{"compound": "Ru(0001) with an adsorbed PhEt layer", "system": "1.59 nm² cell, PhEt: ethylbenzene", "method": "rev-vdW-DF2", "remark": "not checked against measurements; a forced packing, past saturation", "ΔE_ads per adsorbate (mean, 3.1 nm^-2, negative = exothermic) [eV]": -0.95}
{"compound": "adsorbed layer of NO on Si-terminated NiSi₂(111)", "system": "surface cell area 1.15 nm²", "method": "RPBE//rev-vdW-DF2", "remark": "not checked against measurements; the surface itself rearranges; lies above a mixture of thinner and denser layers in rev-vdW-DF2", "ΔE_ads per adsorbate (mean, 3.5 nm^-2, negative = exothermic) [eV]": -0.98, "ΔE_ads per adsorbate (mean, 5.2 nm^-2, negative = exothermic) [eV]": -1.16}
{"compound": "an adlayer of NO on Si-terminated CoSi2(111)", "system": "1.12 nm² cell", "method": "RPBE//rev-vdW-DF2", "remark": "not checked against measurements; at best metastable in rev-vdW-DF2; a forced packing, past saturation", "ΔE_ads per adsorbate (mean, 12.6 nm^-2, negative = exothermic) [eV]": -0.55}